crystal  symmetry  case  functional  BSE refractive index at 589 nm  observed
AlNaSe$_{2}$  #122  ε_[110] = -0.8%, uniaxial  HSE06+BSE  2.442  -
SrZrO3  Cmcm  -  HSE06+BSE  2.165  -
pyrite-type O$_{2}$Si  -  -  HSE06+BSE  1.975  O2Si (quartz, P3121): refractive index = 1.543 (single crystal, at 755 nm)
Zn2SiO4  I-42d  at 5 GPa  HSE06+BSE  1.852  Zn2SiO4 (willemite) at ambient pressure: refractive index = 1.691 (natural mineral)